First-principles data

Task: estimate the LDA result for AuGaO2 [P4mm] (remark: doubtful: it includes the strain energy of another functional's geometry).
Answer: energy of formation -0.56 eV per atom

Task: estimate the mBJ result for ordered Ga0.5Al0.5P [Cm] (+2.4% uniaxial strain parallel to [010]).
Answer: mean electron mass 0.37 electron masses